Formula; Case; Theory; Remark; Result
Na2Si2O5 with an amorphous structure; reaction Si-O + HF → Si-F + H-O of one molecule with one Si-O bond, for one representative 1.64 Å Si–O bond, attacked Si coordinated by 4 O, leaving O by 2 Si, Si–O–Si angle 130°; PBE0-D3(BJ) on r²SCAN+rVV10 geometries; a learned potential made the glass; "calculated supercell bandgap at the Γ point prior to insertion of the molecule 5.85 eV; calculated zone-center band gap of the supercell with the intact molecule next to the reaction site 5.89 eV; calculated Γ–Γ gap of the periodic cell in the product configuration 5.92 eV"
amorphous Y2O3; reaction Y-O + NH3 → Y-NH2 + H-O of one molecule with one Y-O bond, at one 2.12 Å bond picked for a low transition state, with the attacked Y bonded to 5 O, and the leaving O to 4 Y at angles of 96°, 98° and 160° to the bond; PBE0-D3(BJ) on r²SCAN+rVV10 geometries; "a learned potential made the glass; the attacked bond doesn't fully break"; "calculated band gap Eg at Γ for the transition structure 5.99 eV; calculated Γ–Γ gap of the periodic cell in the product configuration 6.04 eV"
HfAl2O5 with an amorphous structure; reaction Al-O + HCl → Al-Cl + H-O of one molecule with one Al-O bond, one bond selected for low TS and product energies, r = 1.8 Å, CN(attacked Al) = 4 O, CN(leaving O) = 3 Al, angles to the bond at the leaving atom 120° and 131°; PBE0-D3(BJ) on r²SCAN+rVV10 geometries; "a learned potential made the glass; the molecule falls apart with no barrier"; calculated Γ–Γ gap of the periodic cell in the product configuration 6.62 eV
GeSe2 with an amorphous structure; reaction Ge-Se + HBr → Ge-Br + H-Se of one molecule with one Ge-Se bond, for cleavage of one 2.39 Å bond selected for a low transition-state energy, where the attacked Ge has 4 Se neighbors and the departing Se has 2 Ge neighbors, with an Ge–Se–Ge angle of 103°; PBE0-D3(BJ) on r²SCAN+rVV10 geometries; a learned potential made the glass; "calculated supercell bandgap at the Γ point prior to insertion of the molecule 2.58 eV; calculated zone-center band gap of the supercell with the intact molecule next to the reaction site 2.59 eV; calculated Γ–Γ gap of the periodic cell in the product configuration 2.62 eV"
Ta3N5 with an amorphous structure; reaction Ta-N + CH3OH → Ta-OCH3 + H-N of one molecule with one Ta-N bond, breaking one 1.91 Å bond picked to give a low-energy product, where the target Ta has 6 bonds to N and the outgoing N has 3 to Ta, the breaking one meeting the others at 95° and 112°; PBE0-D3(BJ) on r²SCAN+rVV10 geometries; a learned potential made the glass; calculated supercell bandgap at the Γ point prior to insertion of the molecule 2.97 eV
SrTiO3 with an amorphous structure; reaction Ti-O + HCl → Ti-Cl + H-O of one molecule with one Ti-O bond, at a representative 2.12 Å Ti–O bond, attacked Ti coordinated by 5 O, leaving O by 2 Ti and 2 Sr at 97°, 100° and 134° to the bond; PBE0-D3(BJ) on r²SCAN+rVV10 geometries; a learned potential made the glass; calculated supercell bandgap at the Γ point prior to insertion of the molecule 5.50 eV
borophosphosilicate glass with three B and two P to 14 Si (modelled as Si28B6P4O75); reaction Si-O + HBr → Si-Br + H-O of one molecule with one Si-O bond, at one 1.61 Å bond picked as typical, with the attacked Si bonded to 4 O, and the leaving O to 2 Si at an angle of 150° to the bond; PBE0-D3(BJ) on r²SCAN+rVV10 geometries; the glass is a bond-switching model; "calculated supercell bandgap at the Γ point prior to insertion of the molecule 7.63 eV; calculated zone-center band gap of the supercell with the intact molecule next to the reaction site 7.27 eV; calculated band gap Eg at Γ for the transition structure 6.66 eV; calculated Γ–Γ gap of the periodic cell in the product configuration 7.52 eV"
Hf2Si2O5N2 with an amorphous structure; reaction Hf-N + H2 → Hf-H + H-N of one molecule with one Hf-N bond, at a typical Hf–N linkage of 2.41 Å, target Hf bonded to 5 O and 3 N, leaving N to 2 Si and 2 Hf, with Hf–N–X angles of 90°, 97° and 129°; PBE0-D3(BJ) on r²SCAN+rVV10 geometries; a learned potential made the glass; "calculated supercell bandgap at the Γ point prior to insertion of the molecule 5.32 eV; calculated zone-center band gap of the supercell with the intact molecule next to the reaction site 5.29 eV"